compound	space group	system	method	result
anti-ThCr2Si2-type Gd2BiO2	-	(001) biaxial strain, ε = +2%	r²SCAN	density of states N(E) averaged over approximately EF ± 0.2 eV 0.133 states/eV per atom; spin polarisation near the Fermi level -2.94 %; maximum spin magnetic moment on a single atom 6.920 μB; ΔE vs. the undeformed cell 8.970 meV per atom; direction-averaged in-plane stress σip (positive for tension) 3.332 GPa
SrNiCoSn2	P4/nmm	(001) biaxial strain, ε = +1%	DFT-LDA	density of states N(E) averaged over approximately EF ± 0.2 eV 0.852 states/eV per atom